First-principles data

CsCr2SnO8 (C2/m) by DFT (r2SCAN) → spin-wave stiffness 114 meV Å², micromagnetic exchange stiffness 0.22 pJ/m
Ga2ZnCo2 (P4/mbm) by DFT (r2SCAN) → spin-wave stiffness 786 meV Å², micromagnetic exchange stiffness 8.6 pJ/m
ZnMgRbF6 (Imma) by DFT (r2SCAN) → spin-wave stiffness 402 meV Å², micromagnetic exchange stiffness 1.2 pJ/m
Fe2HoGe2 (I4/mmm) by DFT (r2SCAN) → spin-wave stiffness 484 meV Å², micromagnetic exchange stiffness 12 pJ/m
RhPdPt2 (P4/mmm) by DFT (r2SCAN) → spin-wave stiffness 408 meV Å², micromagnetic exchange stiffness 6.1 pJ/m
PdSbF6 (Fm-3m) by DFT (r2SCAN) → spin-wave stiffness 1970 meV Å², micromagnetic exchange stiffness 5.6 pJ/m
PtCaBa2O6 (Fm-3m) by DFT (r2SCAN) → spin-wave stiffness 342 meV Å², micromagnetic exchange stiffness 1.9 pJ/m
Ru2MnV3 (P4/mmm) by DFT (r2SCAN) → spin-wave stiffness 7270 meV Å², micromagnetic exchange stiffness 35 pJ/m